crystal & symmetry & functional & remark & formation enthalpy [eV/atom] & expt. \\
\hline
NbAs & I41md & SevenNet-0 (machine-learned potential) & - & -0.61 & - \\
δ-WN & P-6m2 & r²SCAN+SOC & - & -0.13 & formation enthalpy = -24.5 kJ/mol (δ, WC-type, 298 K) \\
CaZrPt$_{4}$ & F$\bar{4}$3m & DFT-PBEsol & - & -0.80 & - \\
BaCoInF7 & C2/c & PBE+U & - & -3.10 & - \\
scandium niobate & P$\bar{4}$m2 & DFT-PBE & - & -2.95 & - \\
SrPd$_{2}$As$_{2}$ & P4/nmm & DFT-r2SCAN & doubtful: it includes the strain energy of another functional's geometry & -0.84 & - \\
TiCoSi & Pnma & DFT-PBE & - & -0.81 & - \\
HfTeO4 & Cmmm & MACE-MPA-0+D3(BJ) (machine-learned potential) & - & -2.39 & - \\
Ti$_{3}$MoRuCo & P4mm & DFT-r2SCAN & doubtful: it includes the strain energy of another functional's geometry & -0.43 & - \\
PtPdSi2 & P21/m & PET-OMat-S (machine-learned potential) & - & -0.61 & - \\
MgNiCo4O8 & F-43m & BLYP & doubtful: it includes the strain energy of another functional's geometry & -1.33 & - \\
Zr$_{3}$SiC$_{4}$ & P$\bar{4}$3m & DFT-PBE & - & -0.10 & - \\